Computed values

monoclinic CsTeSe (No. 8) | r2SCAN+rVV10 | magnetic moment: 0.0 Bohr magnetons per atom
tetragonal FeMgSc2 (No. 123) | DFT-r2SCAN | magnetic moment: 0.2 Bohr magnetons per atom
Ca5Y7Cu6Si6 (P-3m1) | DFT-PBEsol | magnetic moment: 0.0 Bohr magnetons per atom
orthorhombic MoTiB2 (No. 38) | DFT-PBE | magnetic moment: 0.0 Bohr magnetons per atom
GaAlI2Cl2 (Fmm2) | DFT-r2SCAN | magnetic moment: 0.0 Bohr magnetons per atom
orthorhombic PtNa3H3Cl (No. 47) | DFT-r2SCAN | magnetic moment: 0.0 Bohr magnetons per atom
hexagonal Y2Lu3Ge3 (No. 193) | DFT-r2SCAN | magnetic moment: 0.0 Bohr magnetons per atom
triclinic NbCuO3F (No. 2) | DFT-r2SCAN | magnetic moment: 0.0 Bohr magnetons per atom
monoclinic Sn2LaSrAs (No. 11) | r2SCAN+rVV10 | magnetic moment: 0.0 Bohr magnetons per atom
hexagonal CoLuP (No. 187) | DFT-PBE | magnetic moment: 0.0 Bohr magnetons per atom
hexagonal Tl3PO4 (No. 173) | DFT-HSE06 | magnetic moment: 0.0 Bohr magnetons per atom
tetragonal NaCs2SbSe4 (No. 121) | r2SCAN+rVV10 | magnetic moment: 0.0 Bohr magnetons per atom